r²SCAN+rVV10 predicts that the reaction Ru(tmm)(CO)3 → Ru(tmm)(CO)2* + CO* (Ru(tmm)(CO)3 = tricarbonyl(trimethylenemethane)ruthenium) at a full inhibitor layer of (dimethylamino)trimethylsilane (bound by SiMe3(NMe2) → SiC5H14N* + ½ H2; 1.9 per nm²) on clean Ru(0001) surface (in-plane cell area 1.57 nm²) (remark: the inhibitors move aside, over an unknown barrier) has a reacting Ru-C distance at the transition state (shorter of two) of 1.87 Å, a reacting Ru-C distance at the transition state (longer of two) of 2.77 Å and a reacting Ru-Ru distance at the transition state of 3.04 Å.